Calculated properties

r²SCAN+rVV10 predicts that dilithium tartrate in Cc has a modulus of rigidity (G) of 16.5 GPa, a Young's modulus of 42.6 GPa, a Poisson's ratio ν of 0.29, a mass density of 1.88 g cm⁻³, a B of 29.1 GPa and an A^U of 1.4. r2SCAN meta-GGA gives Ba2MgAg4Sn3 intermetallic in P-4m2 a ρ × λ (worst axis) of 31.5 ×10⁻¹⁶ Ω m². r2SCAN meta-GGA gives Mg3PtAg2 in P4/mmm a real part of the relative permittivity at 633 nm of -15 and an imaginary relative permittivity (2nk) at 633 nm of 9.9. r2SCAN meta-GGA gives titanium nickel phosphide (TiNi5P) in P4/mmm an average interband dielectric loss factor ε″ over the 800–2500 nm band of 37. r2SCAN meta-GGA predicts that Mg3Pd2Sn2 intermetallic in C2/m has a reflectivity for light of wavelength 450 nm of 60 %, a reflectivity for light of wavelength 550 nm of 59 %, a reflectivity for light of wavelength 633 nm of 60 % and a reflectivity for light of wavelength 650 nm of 60 %. r²SCAN+rVV10 shifted to the HSE06 gap predicts that Se2TeZn3 in Cc has a refractive index extrapolated to infinite wavelength of 2.57, an ion-clamped dielectric constant of 6.62, a refractive index at a wavelength of 589 nm of 2.79, a long-wavelength birefringence of 0.003, a birefringence Δn at 589 nm of 0.012 and an energy at which direct absorption first reaches 1 per micrometre of 2.35 eV. r2SCAN meta-GGA gives La3PdAg intermetallic in P-1 a modulus of rigidity (G) of 10.2 GPa, a Young's modulus of 28.3 GPa, a Poisson's ratio ν of 0.39, a mass density of 7.22 g cm⁻³, a B of 38.8 GPa and an A^U of 1.1. r²SCAN with spin–orbit coupling predicts that Cd5H2O6 in P-3m1 has a SOC-induced valence-band spin splitting of 0.00 meV, a valence-band spin-splitting coefficient α of 0.00 eV Å, a SOC-induced conduction-band spin splitting of 0.00 meV and a conduction-band spin-splitting coefficient α of 0.00 eV Å. r2SCAN meta-GGA predicts that copper magnesium titanium sulfide (Cu2MgTiS4) in I-42m has a Vzz at the Cu nucleus of -0.72 ×10²¹ V/m², a η of the EFG at Cu of 0.00, a modulus of the copper nuclear quadrupole coupling e²Qq/h of 3.85 MHz, a highest nuclear quadrupole resonance frequency of copper of 1.92 MHz, a Vzz at the Mg nucleus of 0.49 ×10²¹ V/m² and a η of the EFG at Mg of 0.00. r²SCAN+rVV10 gives C10H9CuN3O6PV in P-1 an energy above hull (E_hull) of 196 meV/atom, a cohesive energy of 5.22 eV atom⁻¹ and a mass density of 2.22 g cm⁻³. r²SCAN+U predicts that Sr4NiRe2O12 in R-3m has an effective hole mass parallel to the ab plane of 2.0 m₀ and a hole effective mass along [001] of 48 m₀. r2SCAN meta-GGA predicts that Zr5IrZn4 intermetallic in P4/mmm has a ρ × λ (worst axis) of 46.6 ×10⁻¹⁶ Ω m².